Simulation summary

The (100) face of FeLaRuSi2 (#119) (film thickness 6.2 Å) was studied in vdW-DF-cx (remark: doubtful: it includes the strain energy of another functional's geometry), where its surface energy equals 2.24 J/m².

GaVZn2 (#123) was studied in DFT (r2SCAN), where its density of states within about 0.4 eV of the Fermi level equals 0.321 states/eV per atom, its shear modulus (Hill average) equals 85.37 GPa, its Young's modulus (Hill average) equals 211.5 GPa, its elastic constant C11 equals 238.7 GPa, its elastic constant C12 equals 89.56 GPa and its elastic constant C13 equals 80.60 GPa.

The (0001) face of Al2Co3Ga2 (#166) (film thickness 12.8 Å) was studied in DFT-PBEsol, where its surface energy equals 1.57 J/m².

Within hybrid DFT (HSE06), the (110) face of Al3RhRu3Ti (#99) (film thickness 6.4 Å) (remark: doubtful: it includes the strain energy of another functional's geometry) is found to have a surface energy of 2.55 J/m².

Within r2SCAN+D3(BJ), I4Pd2SeTe (#6) is found to have a volume of 29.6 Å³ per atom.

A neutral Sc-site vacancy (V_Sc) (site 2 of 3) in GaRu4Sc5 (#123) (40-site supercell, all Δμ = 0 relative to the elemental phases) was studied in r2SCAN+rVV10, where its defect formation energy equals 5.36 eV.

Pt2AgCu4 (R3m) was studied in PET-MAD-S 1.6 (machine-learned potential) (remark: without LO-TO splitting), where its top optical phonon equals 242 cm⁻¹.

Within DFT (r2SCAN), the (11-20) face of C3Si4Sn (#160) (film thickness 6.6 Å) is found to have a mean distance to the nearest neighbour of 1.927 Å, a distance between the film's outermost nuclei of 6.445 Å and a shortest distance between two atoms of 1.792 Å.

Within DFT (r2SCAN), a neutral Se vacancy (next to 1 Cu, 1 Sc and 2 Zr) in ScCuZrSe4 (Imma) (28-atom cell, from the pure elements) is found to have a defect formation energy of 3.85 eV.

Within DD-r2SCANH, La2O7Zr2 (#227) is found to have a calculated widest gap near the Fermi level of 6.424 eV and a calculated gap between filled and empty levels of 6.424 eV.

A P-for-S substitution (P_S) in a sheet of ordered InTe0.5S0.5 (1 of 9 replaced) was studied in DFT-PBEsol (remark: doubtful), where its work function equals 5.66 eV.

Al2LaSi2 (#69) was studied in hybrid DFT (HSE06), where its volume equals 19.2 Å³ per atom.

Within HSE06+D3, a nanosheet of BrHIY (#160) (number of layers: 2) (remark: doubtful) is found to have an ionization potential of 6.88 eV.

The (010) face of Ba2Br2CN2 (#12) (film thickness 9.2 Å) was studied in DFT-PBEsol, where its electron affinity equals 1.65 eV.

Within optB88-vdW, a Zn-for-Nb substitution (Zn_Nb) (5-fold site) in γ-N3Nb4 (1 of 20 replaced) (remark: doubtful: it includes the strain energy of another functional's geometry) is found to have a substitution energy of 2.12 eV.

Within hybrid DFT (HSE06), C4MoTi2W (#160) (remark: doubtful: it includes the strain energy of another functional's geometry) is found to have an energy of formation of -0.46 eV per atom.